[PBE+rVV10L] Ga3PSb2 (#156), at 1.5 GPa: volume = 25.7 Å³/atom
[PBEsol] Sc5InN6 (#12): energy of formation = -1.67 eV/atom
[PBE] Cs4ZrSnI12 (#166), +0.75% biaxial strain in the (11-20) plane: mean electron mass = 0.48 m_e
[WC] Ag2Te (Cmce) (remark: doubtful: it includes the strain energy of another functional's geometry): energy relative to the P21/c structure = 61.19 meV/atom
[MACE-MPA-0 (machine-learned potential)] Li2CdSnGa2 (#160): shear modulus (Hill average) = 17.18 GPa, Young's modulus (Hill average) = 44.33 GPa, elastic constant C11 = 59.76 GPa, elastic constant C12 = 22.88 GPa, elastic constant C13 = 22.48 GPa, elastic constant C33 = 62.01 GPa
[r2SCAN] TaS2, free-standing 2D crystal, +3% biaxial strain in its plane: density of states within about 0.2 eV of the Fermi level = 0.611 states/eV per atom, energy relative to the unstrained cell = 20.48 meV/atom, mean in-plane stress, positive in tension = 3.234 N/m
[rVV10] InB3N4 (#38): energy of formation = -0.11 eV/atom
[PBEsol0] ordered Sc0.75In0.25N (#215): computed smallest direct gap = 4.019 eV
[PBEsol] PdPt (#227) (remark: doubtful): density of states within about 0.4 eV of the Fermi level = 1.536 states/eV per atom
[EAM (force field)] ordered W0.75Mo0.25 (#12), R-3m order: volume = 15.9 Å³/atom
[SCAN] ordered Ge0.125Si0.875 (#215), -2.25% biaxial strain in the (001) plane: energy relative to the unstrained cell = 12.48 meV/atom, mean in-plane stress, positive in tension = -4.433 GPa
[PBEsol] ordered Cd0.5Zn0.5WO4 (#3), +2.4% uniaxial strain along [100] (remark: doubtful): mean electron mass = 1.86 m_e
[PBE] ordered Ga0.5Al0.5P (#160), on the lattice of GaAlAs2: shear modulus (Hill average) = 42.92 GPa, Young's modulus (Hill average) = 96.83 GPa, elastic constant C11 = 105.5 GPa, elastic constant C12 = 15.27 GPa, elastic constant C13 = 9.50 GPa
[PBE+D3(BJ)] InSbNP (P3m1), +1% biaxial strain in the (0001) plane: lattice constant a = 3.659 Å, lattice constant c = 7.884 Å, density = 5.113 g/cm³, mean distance to the nearest neighbour = 2.352 Å, shortest distance from P to its first shell of neighbours = 2.572 Å, longest distance from P to its first shell of neighbours = 2.572 Å
[r2SCAN] In6Ga2Te7S (Amm2), +1% uniaxial strain along [100]: volume = 31.4 Å³/atom
[PBE] MgZn5O6 (#8): bulk modulus = 127 GPa